Task: estimate the HSE06 result for a defect pair of an O-site vacancy and a Si dopant on a Hf site (VO–SiHf) in ferroelectric orthorhombic HfO2 (charge -3, spin 1/2, on the O site with 3 Hf at a mean 2.10 Å, about C1 symmetry, nucleus: O with 4 Hf at 2.14 to 2.23 Å, 3.47 Å from the atom with the most spin) (remark: the electron may be partly the host's own).
Answer: ¹⁷O A-tensor eigenvalue of smallest magnitude -8.72 MHz, intermediate-magnitude principal value of the ¹⁷O hyperfine tensor -9.03 MHz, ¹⁷O HFC principal value Aii (greatest in magnitude) -24.5 MHz and core correction A1c to the ¹⁷O Fermi-contact hyperfine coupling 3.26 MHz

Task: estimate the HSE06 result for a defect pair of interstitial F and a Nb dopant on a Zr site (F_i–Nb_Zr) in monoclinic ZrO2 (charge -1, spin 1/2, about C1 symmetry, nucleus: O with 3 Zr at 2.16 to 2.26 Å and 1 Nb at 2.19 Å, 2.19 Å from the atom with the most spin).
Answer: ¹⁷O A-tensor eigenvalue of smallest magnitude 4.00 MHz, intermediate-magnitude principal value of the ¹⁷O hyperfine tensor 4.67 MHz, ¹⁷O HFC principal value Aii (greatest in magnitude) -6.65 MHz and core correction A1c to the ¹⁷O Fermi-contact hyperfine coupling 1.64 MHz